{"compound": "tetragonal MgCuAs", "space_group": "P4/nmm, #129", "system": "As_i⁰ center, supercell of 24 atoms", "method": "GGA-PBE", "displacement d_max of the most displaced host atom [Å]": 0.638}
{"compound": "rhombohedral PbSiGe2", "space_group": "R3m, #160", "system": "Ge_i⁰ center, supercell of 28 atoms", "method": "GGA-PBE", "displacement d_max of the most displaced host atom [Å]": 2.615}
{"compound": "trigonal CuSi2P3", "space_group": "P3m1, #156", "system": "Cu_i⁰ center, supercell of 24 atoms", "method": "GGA-PBE", "displacement d_max of the most displaced host atom [Å]": 0.919}
{"compound": "monoclinic W3MoSe4Te4", "space_group": "Cm, #8", "system": "Se_i⁰ center, supercell of 24 atoms", "method": "PBE+D3(BJ)", "displacement d_max of the most displaced host atom [Å]": 0.362}
{"compound": "orthorhombic copper silver sulfide", "space_group": "Cmcm, #63", "system": "S_Ag⁰ center, supercell of 24 atoms", "method": "r²SCAN", "displacement d_max of the most displaced host atom [Å]": 0.553}
{"compound": "trigonal InAl2As3", "space_group": "P3m1, #156", "system": "H_i⁰ center, supercell of 54 atoms", "method": "GGA-PBEsol", "displacement d_max of the most displaced host atom [Å]": 0.580}
{"compound": "orthorhombic Ba3ZrTi2O9", "space_group": "Cmm2, #35", "system": "Va_O⁰ center (next to 1 Ti), supercell of 30 atoms", "method": "GGA-PBEsol", "displacement d_max of the most displaced host atom [Å]": 0.303}
{"compound": "tetragonal HfZr3O8", "space_group": "I-42m, #121", "system": "Va_O⁰ center (next to 1 Hf and 1 Zr), supercell of 24 atoms", "method": "GGA-PBEsol", "displacement d_max of the most displaced host atom [Å]": 0.177}